DFT results

compound; case; theory; remark; static ε_r (E ∥ a); static κ along the b axis; ε_c(0)
rutile GeO2; stress-free, space group P42/mnm, the ideal rutile cell's axes a ≤ b, single domain at 0 K and fixed strain; r²SCAN+rVV10 with its own Born charges and ε∞; this method missed its lab check; 13.6; 13.6; 10.2
rutile-phase TiO₂ containing 2 Y in place of Ti and 1 vacant O site per 8 formula units; lowest arrangement found, (110) film clamped to the lattice of RuO2, space group Cm, the ideal rutile cell's axes a ≤ b, single domain at 0 K and fixed strain; r²SCAN+rVV10 with its own Born charges and ε∞; "this method missed its lab check; the rutile cell is partly reconstructed; for one orientation of the dopants; the cell is polar, so this may be a frozen ferroelectric's response; undoped rutile TiO2 comes out much too soft"; 22.4; 29.3; 47.3
TiO₂ (rutile); (101) film strained 25% of the way to the lattice of SnO2, space group P1, the ideal rutile cell's axes, single domain at 0 K and fixed strain; r²SCAN+rVV10 with its own Born charges and ε∞; "this method missed its lab check; its symmetry isn't settled; undoped rutile TiO2 comes out much too soft"; 249; 237; 488
perovskite polymorph of KNbO₃; stress-free, space group R3m, pseudocubic axes a ≤ b ≤ c, single domain at 0 K and fixed strain; DFT-LDA; "the same calculation in r2SCAN+rVV10 missed its lab check; the cell is polar, so this may be a frozen ferroelectric's response; one mode may be slightly unstable"; 80.2; 80.2; 75.1
anatase TiO₂ co-doped with 1 Ga and 1 P on Ti sites per 8 formula units; lowest arrangement found, stress-free, space group P1, the ideal anatase cell's axes a ≤ b, single domain at 0 K and fixed strain; r²SCAN+rVV10 with its own Born charges and ε∞; this method missed its lab check; 35.5; 33.7; 15.4
perovskite polymorph of NdLuO₃; stress-free, space group Pnma, pseudocubic axes a ≤ b ≤ c, single domain at 0 K and fixed strain; DFT (PBEsol); -; 23.1; 23.1; 29.0
perovskite YAlO3; stress-free, space group Pnma, pseudocubic axes a ≤ b ≤ c, single domain at 0 K and fixed strain; DFT (PBEsol); -; 16.8; 17.1; 17.1
rutile TiO2 with 1 Gd for Ti and 1 F for O in 8 formula units; lowest arrangement found, stress-free, space group P1, the ideal rutile cell's axes a ≤ b, single domain at 0 K and fixed strain; r²SCAN+rVV10 with its own Born charges and ε∞; "this method missed its lab check; the cell is polar, so this may be a frozen ferroelectric's response; undoped rutile TiO2 comes out much too soft"; 53.4; 64.9; 62.5
perovskite BaTiO3; stress-free, space group R3m, pseudocubic axes a ≤ b ≤ c, single domain at 0 K and fixed strain; r²SCAN+rVV10 with PBEsol's Born charges and ε∞; "this method missed its lab check; the cell is polar, so this may be a frozen ferroelectric's response"; 49.2; 49.2; 48.3
RP-structured Sr₃Ti₂O₇; stress-free, space group I4/mmm, the ideal Ruddlesden-Popper cell's axes a ≤ b, single domain at 0 K and fixed strain; DFT-LDA; the same calculation in r2SCAN+rVV10 missed its lab check; 121; 121; 26.9
perovskite polymorph of GdScO₃; stress-free, space group Pnma, pseudocubic axes a ≤ b ≤ c, single domain at 0 K and fixed strain; DFT-LDA; -; 25.9; 23.0; 23.0
Pb-substituted Ruddlesden-Popper Sr₃Ti₂O₇ (1 Pb on Sr sites per 2 f.u.); stress-free, space group P1, the ideal Ruddlesden-Popper cell's axes a ≤ b, single domain at 0 K and fixed strain; r²SCAN+rVV10 with its own Born charges and ε∞; "this method missed its lab check; the cell is polar, so this may be a frozen ferroelectric's response"; 181; 117; 42.6
perovskite polymorph of DyAlO₃; stress-free, space group Pnma, pseudocubic axes a ≤ b ≤ c, single domain at 0 K and fixed strain; DFT (PBEsol); -; 16.3; 16.9; 16.9
TiO₂ (rutile); (001) film at +3% biaxial strain, space group I-4, the ideal rutile cell's axes a ≤ b, single domain at 0 K and fixed strain; r²SCAN+rVV10 with its own Born charges and ε∞; "this method missed its lab check; undoped rutile TiO2 comes out much too soft"; 107; 107; 187
RP-structured Ca₂ZrO₄; stress-free, space group Pbca, the ideal Ruddlesden-Popper cell's axes a ≤ b, single domain at 0 K and fixed strain; r²SCAN+rVV10 with its own Born charges and ε∞; -; 22.0; 22.0; 14.5
perovskite PbSnO3; stress-free, space group R3c, pseudocubic axes a ≤ b ≤ c, single domain at 0 K and fixed strain; DFT-LDA; "not checked against measurements; the cell is polar, so this may be a frozen ferroelectric's response"; 49.8; 50.3; 50.3